Computed values

B_C in LiC (Immm) ((100)-oriented, in-plane biaxial strain of -1.5%, 1 of 16 sites doped) was studied in HSE06@PBE (remark: doubtful), where its computed largest gap near E_F equals 1.807 eV and its total spin moment m_s of the cell equals 1 μB.
Within PBE, Cd₃HgZn₄Se₈ (R3m) is found to have a computed largest gap near E_F of 0.373 eV and a computed HOMO-LUMO gap of 0.373 eV.
Va_Ba⁰ in Ba₂SnTiO₆ (Amm2) (periodic cell with 30 atoms) was studied in r2SCAN, where its computed largest gap near E_F equals 2.311 eV and its computed HOMO-LUMO gap equals 0.000 eV.
Va_Te⁰ (next to 2 Bi and 1 Sb) in a sheet of BiSbSeTe₂ (periodic cell with 20 atoms) was studied in HSE06, where its computed largest gap near E_F equals 0.860 eV and its computed HOMO-LUMO gap equals 0.860 eV.
Al_Zn in CsLaZnTe₃ (Cmcm) (25% Al doping) was studied in PBE, where its computed largest gap near E_F equals 1.457 eV and its computed HOMO-LUMO gap equals 0.000 eV. In experiments on undoped CsLaZnTe3 (orthorhombic, Cmcm), the band gap is 2.12 eV (approximate).
Within r2SCAN+rVV10, Bi_Si (site 5 of 5) in GeSi₅N₈ (Pm) (1 out of 15) is found to have a computed largest gap near E_F of 1.785 eV and a computed HOMO-LUMO gap of 0.545 eV.
P substituting for S in Mo2SSe3 (P3m1) (1 in 4) was studied in PBE+D3(BJ), where its computed largest gap near E_F equals 0.205 eV and its computed HOMO-LUMO gap equals 0.000 eV.
P_O (2-fold site) in Al₂O₃ (Pnnm) (8.33% P doping) was studied in HSE06@PBE (remark: doubtful), where its computed largest gap near E_F equals 1.926 eV. In experiments on undoped Al2O3 (phase not stated), the band gap is 8.8 eV.
B substituting for C in Si2CO6 (C2) (1 in 6) was studied in PBEsol, where its computed largest gap near E_F equals 6.037 eV and its computed HOMO-LUMO gap equals 0.000 eV.
Within HSEsol, LuGa₂AlO₆ (R3) is found to have a computed largest gap near E_F of 5.249 eV and a computed HOMO-LUMO gap of 5.249 eV.
Within HSE06@PBE, beta-Si₃N₄ is found to have a computed largest gap near E_F of 5.712 eV and a computed HOMO-LUMO gap of 5.712 eV. As measured, Si3N4 (amorphous) has a band gap of 5.0 eV (approximate value).
Within PBE, Va_O⁰ (site 2 of 8) in HfZrTi₂O₈ (Cm) (periodic cell with 36 atoms) is found to have a computed largest gap near E_F of 2.590 eV and a computed HOMO-LUMO gap of 0.103 eV.